DFT results

At the r²SCAN+rVV10 level, Ag2CuSn (P3m1) (at 7.5 gigapascals) (remark: doubtful) shows an average electron speed at the Fermi level of 9.707 10⁵ m/s.

At the LDA level, AsBrSn2 (Amm2) (at 0.5 gigapascals) shows an average electron speed at the Fermi level of 4.908 10⁵ m/s.

According to PBE, TiFe (Pm-3m) has an average electron speed at the Fermi level of 4.199 10⁵ m/s, a Drude plasma energy ħω_p averaged over directions of 3.610 eV and a direction-averaged ρλ of 20.83 10⁻¹⁶ Ω m².

According to PBE, ErLiSe2 (R-3m) (biaxially strained by -1.2% in the (0001) plane) has an average electron speed at the Fermi level of 0.901 10⁵ m/s, a maximum site-projected spin moment of 2.720 μB, an energy difference ΔE with respect to the unstrained lattice of 2.045 meV per atom and an average in-plane stress (tensile positive) of -1.050 GPa.

At the PBE level, osmium (Os) (P6_3/mmc) shows an average electron speed at the Fermi level of 7.830 10⁵ m/s.

Experimentally, MnPd (CuAuI type, P4/mmm) has an ordered moment of 4.4 μB (for Mn, 298 K, neutron diffraction). According to PBE, L10 MnPd (P4/mmm) (remark: not the ground state) has an average electron speed at the Fermi level of 5.893 10⁵ m/s, a spin polarization P close to the Fermi level of -37.96 %, a maximum site-projected spin moment of 3.950 μB, a Drude plasma energy ħω_p averaged over directions of 5.988 eV, an intraband plasma energy for polarisation parallel to the basal plane of 5.378 eV and an intraband plasma energy for polarisation parallel to the c axis of 7.050 eV.

According to TPSS, CoCuNiPt (Pmmm) (remark: doubtful) has an average electron speed at the Fermi level of 3.095 10⁵ m/s.

According to LDA, HfZrN2 (P-6m2) (+0.75% biaxial strain in the (10-10) plane) (remark: doubtful) has an average electron speed at the Fermi level of 4.751 10⁵ m/s.

According to AM05, zirconium mononitride (ZrN) (P6_3/mmc) (+0.5% strain applied along the [0001] axis) (remark: doubtful) has an average electron speed at the Fermi level of 4.753 10⁵ m/s.

According to PBE, BrO2Sb (P4/mmm) has an average electron speed at the Fermi level of 2.331 10⁵ m/s.

According to LDA, TiMoN2 (P-3m1) has an average electron speed at the Fermi level of 3.545 10⁵ m/s.

At the PBEsol level, tantalum mononitride (TaN) (P6_3/mmc) (remark: doubtful) shows an average electron speed at the Fermi level of 5.358 10⁵ m/s and a ΔE relative to the WZ phase of -231.4 meV per atom.

At the PBEsol level, hcp cobalt (biaxially strained by +3.6% in the (0001) plane, cell otherwise fixed) (remark: doubtful) shows an average electron speed at the Fermi level of 3.284 10⁵ m/s.

At the MS2 level, AgCu2Ni (P4mm) (in the CoNiCu2 lattice) shows an average electron speed at the Fermi level of 6.425 10⁵ m/s.

At the MS2 level, BiCuTe2 (P3m1) (remark: doubtful) shows an average electron speed at the Fermi level of 3.676 10⁵ m/s.

According to AM05+SOC, BrPb2Sb (P4/mmm) (in the Pb2SbCl lattice) (remark: doubtful) has an average electron speed at the Fermi level of 4.982 10⁵ m/s.

According to LDA, CdZnSe2 (R-3m) has an average electron speed at the Fermi level of 4.317 10⁵ m/s.

According to LDA, L12 CuPt3 (remark: doubtful) has an average electron speed at the Fermi level of 4.163 10⁵ m/s.

At the PBEsol level, IrRu3 (Pmm2) (biaxially strained by +1.5% in the (001) plane) (remark: doubtful) shows an average electron speed at the Fermi level of 5.206 10⁵ m/s.

According to r²SCAN, GeSiTi2 (P-6m2) has an average electron speed at the Fermi level of 4.128 10⁵ m/s.

According to PBE, TiNbN2 (P4/mmm) (remark: doubtful) has an average electron speed at the Fermi level of 7.607 10⁵ m/s.

According to PBEsol, Heusler AlFe2Mn (Fm-3m) (+2.4% strain applied along the [110] axis) (remark: not the ground state) has an average electron speed at the Fermi level of 1.204 10⁵ m/s, a maximum site-projected spin moment of 2.234 μB, an energy difference ΔE with respect to the unstrained lattice of 6.961 meV per atom and a uniaxial stress σ (positive in tension) of 8.404 GPa.

At the PBE level, nickel trialuminide (NiAl3) (Cmmm) (remark: doubtful) shows an average electron speed at the Fermi level of 6.405 10⁵ m/s.

According to r²SCAN, L12 Al3Lu (remark: doubtful) has an average electron speed at the Fermi level of 7.865 10⁵ m/s.

According to PBEsol, L12 Ni3Sn (Pm-3m) has an average electron speed at the Fermi level of 1.627 10⁵ m/s.

According to r²SCAN, AuCu3-type Tl3Y (Pm-3m) has an average electron speed at the Fermi level of 6.791 10⁵ m/s.

At the r²SCAN level, InSn (P6_3/mmc) (remark: doubtful) shows an average electron speed at the Fermi level of 10.36 10⁵ m/s and an energy relative to the Cmme phase of 3.84 meV per atom.

At the PBE level, GdScTe2 (R-3m) (-0.8% strain applied along the [1-100] axis) shows an average electron speed at the Fermi level of 3.042 10⁵ m/s and a maximum site-projected spin moment of 6.845 μB.

Experiment gives FeCl2 (hexagonal, R-3m) an ordered moment of 4.4 μB (for Fe, neutron diffraction). According to LDA (VWN), FeCl2 (Fm-3m) (remark: not the ground state) has an average electron speed at the Fermi level of 0.511 10⁵ m/s, a spin polarization P close to the Fermi level of -100 % and a maximum site-projected spin moment of 3.489 μB.

At the PBE level, Co2PBr (P-6m2) (-1.5% biaxial strain in the (0001) plane, other dimensions held) shows an average electron speed at the Fermi level of 2.157 10⁵ m/s, an energy difference ΔE with respect to the unstrained lattice of 5.814 meV per atom and an average in-plane stress (tensile positive) of -4.338 GPa.

According to r²SCAN, EuMg (Pm-3m) (-3% strain along [001], no Poisson relaxation) has an average electron speed at the Fermi level of 2.555 10⁵ m/s and a maximum site-projected spin moment of 6.561 μB.

At the SCAN level, EuN2Si (P3m1) shows an average electron speed at the Fermi level of 1.284 10⁵ m/s and a maximum site-projected spin moment of 6.618 μB.